Computed values

monoclinic AlAgSr2 (space group P21/m)
functional: PET-OMat-S (machine-learned potential)
remark: doubtful: it relaxed to a cell whose proportions differ from the given one's by over 8%
E_form: -0.23 eV atom⁻¹

tetragonal AlHf4P (space group P4/mcc), (101)-oriented surface, 6.1 Å thick
functional: r2SCAN
density of states within about 0.2 eV of the Fermi energy: 0.875 states/eV per atom